reaction Rh(CH2CHCHCH2)(Cp)* → Rh(CH2CHCCH2)(Cp)* + H* on Rh(111) precovered with 5.7 NH per nm², 1.57 nm² cell
functional: harmonic transition-state theory on rev-vdW-DF2
remark: this method missed its lab check on clean surfaces' barriers; an adsorbate's ring lies on the surface, and has nearly left its metal; an adsorbed state may be short-lived; may be too fast, as any rise to the separated fragments isn't counted
log10 kf(200 °C) in s⁻¹: 1.0
log10 kf(300 °C) in s⁻¹: 3.1
log10 kf(400 °C) in s⁻¹: 4.5

the reaction MoCp2Cl2* → Mo(cyclo[CCHCHCHCH])CpCl2* + H* on Mo(110) precovered with 24.0 B per nm², 1.75 nm² cell
functional: harmonic transition-state theory on RPBE//rev-vdW-DF2
remark: the barrier may be too high, as the path starts above the reactants' lowest state; the search may have missed a lower arrangement of the layer; may be too fast, as any rise to the separated fragments isn't counted; further bonds break past the saddle
log10 kf(200 °C) in s⁻¹: -0.2
log10 kf(300 °C) in s⁻¹: 2.1
log10 kf(400 °C) in s⁻¹: 3.8
reactive sticking coefficient at 300 °C (log10): -11.0

reaction Ir(C2H4)(Cp)* → Ir(Cp)* + C2H4* on Ir(111)
functional: harmonic transition-state theory on r2SCAN+rVV10//rev-vdW-DF2
remark: the same calculation in rev-vdW-DF2 missed its lab check on barriers; an adsorbate's ring lies on the surface, and has nearly left its metal; the barrier may be far too high, as the path may not begin at the reactant's lowest pose
log10 kf(200 °C) in s⁻¹: 2.6
log10 kf(300 °C) in s⁻¹: 4.6
log10 kf(400 °C) in s⁻¹: 6.0